First-principles data

| Formula | Space group | Theory | Result |
|---|---|---|---|
| HfZn₃ | Cmcm | DFT (r2SCAN) | number of electrons in occupied 5d states per Hf atom 4.0; occupied Hf 5d band center relative to the Fermi level -2.23 eV; number of electrons in occupied 3d states per Zn atom 9.9; occupied Zn 3d band center relative to the Fermi level -7.63 eV |
| KNa₃Al₄Ge₄O₁₆ | P2₁ | DFT (r2SCAN) | number of electrons in occupied 3p states per K atom 6.0; DOS-weighted average of E − E_VBM over occupied K 3p states -11.42 eV; number of electrons in occupied 3p states per Al atom 0.7; DOS-weighted average of E − E_VBM over occupied Al 3p states -2.82 eV; number of electrons in occupied 4s states per Ge atom 0.5; DOS-weighted average of E − E_VBM over occupied Ge 4s states -6.79 eV |
| SrCu₆Si₂ | P4/mmm | DFT (r2SCAN) | unscreened Drude plasma frequency ħω_p 5.42 eV; lowest unscreened intraband plasma energy over electric-field directions 4.77 eV; lowest-energy plasmon 14.25 eV; plasmonic quality factor −ε_1/ε_2 at 633 nm 0.56; fraction of incident sunlight absorbed by an opaque specimen 35 %; luminous transmittance of a 10 nm thick film 32 % |
| PdSn₄ | P4/nbm | DFT (r2SCAN) | elastic constant C11 104 GPa; elastic constant C12 53.2 GPa; elastic constant C13 41.0 GPa; elastic constant C33 86.4 GPa; elastic constant C44 19.7 GPa; elastic constant C66 14.1 GPa |